Simulation summary

Within harmonic transition-state theory on r2SCAN+rVV10//rev-vdW-DF2, the splitting of surface-bound N$_{2}$H$_{4}$ into 2 surface-bound NH$_{2}$ fragments on the (111) face of iridium already carrying 7.8 NH per square nanometer (periodic surface cell of 1.03 square nanometres) (remark: the same calculation in rev-vdW-DF2 missed its lab check on clean surfaces' barriers; the layer rearranges into a higher form than its reference, and a lower one may exist; the barrier may be too high, as the path starts above the reactants' lowest state) is found to have a log10 of the rate constant of the forward reaction in s⁻¹ at 200 °C of 6.6, a log10 of the rate constant of the forward reaction in s⁻¹ at 300 °C of 7.6 and a log10 of the rate constant of the forward reaction in s⁻¹ at 400 °C of 8.3.
loss of one Cl atom from adsorbed SiCl$_{2}$OCH(CH$_{3}$)$_{2}$ to the surface, forming SiClOCH(CH$_{3}$)$_{2}$* and Cl*, on Si-terminated TiSi$_{2}$ (C54) (111) was studied in harmonic transition-state theory on rev-vdW-DF2 (remark: this method missed its lab check on barriers), where its log10 of the rate constant of the forward reaction in s⁻¹ at 200 °C equals 8.7, its log10 of the rate constant of the forward reaction in s⁻¹ at 300 °C equals 9.4, its log10 of the rate constant of the forward reaction in s⁻¹ at 400 °C equals 9.9 and its log10(k$_{rev}$/s⁻¹) at 300 °C, per site at unit coverages equals 11.5.
cyclo[C(CF$_{3}$)CHC(CF$_{3}$)OSiHO]_ads → cyclo[C(CF$_{3}$)CHC(CF$_{3}$)OSiO]_ads + H_ads at the rhodium (111) surface was studied in harmonic transition-state theory on rev-vdW-DF2 (remark: this method missed its lab check on barriers), where its log10 of the rate constant of the forward reaction in s⁻¹ at 200 °C equals 10.0, its log10 of the rate constant of the forward reaction in s⁻¹ at 300 °C equals 10.7, its log10 of the rate constant of the forward reaction in s⁻¹ at 400 °C equals 11.1 and its log10(k$_{rev}$/s⁻¹) at 300 °C, per site at unit coverages equals 11.4.
Within harmonic transition-state theory on optB88-vdW//rev-vdW-DF2, the elementary step SiClF$_{3}$* → SiF$_{3}$* + Cl* on Si-terminated MoSi$_{2}$(10$\bar{1}$1) (hexagonal phase) (remark: the same calculation in rev-vdW-DF2 missed its lab check on barriers) is found to have a log10 of the rate constant of the forward reaction in s⁻¹ at 200 °C of 4.1, a log10 of the rate constant of the forward reaction in s⁻¹ at 300 °C of 5.5, a log10 of the rate constant of the forward reaction in s⁻¹ at 400 °C of 6.5, a log10(k$_{rev}$/s⁻¹) at 300 °C, per site at unit coverages of -0.4 and a log10 of the reactive uptake coefficient per gas-surface collision at T = 300 °C of -7.3.